## NiFeTi4 [No. 123]
DFT (PBEsol) results
density of states within about 0.2 eV of the Fermi energy: 0.885 states/eV per atom
Voigt–Reuss–Hill shear modulus: 71.25 GPa
aggregate Young's modulus Y (VRH): 186.1 GPa
second-order elastic constant C11: 282.7 GPa
second-order elastic constant C12: 94.89 GPa
second-order elastic constant C13: 117.6 GPa

## NiPt3RhW (110) surface [No. 63], 8.1 Å film
DFT (PBEsol) results
density of states within about 0.2 eV of the Fermi energy: 1.257 states/eV per atom
spin polarisation near the Fermi level: -14.78 %
highest spin moment of any atom: 0.515 μB